Simulation summary

HSE06+D3 gives triclinic C4H5BrClN3 [P-1] (+4.5% biaxial strain in the (001) plane, other dimensions held) a mean NN distance of 1.237 angstrom, a shortest Br nearest-neighbour distance of 1.870 angstrom and a first-shell Br bond distance (max.) of 1.870 angstrom.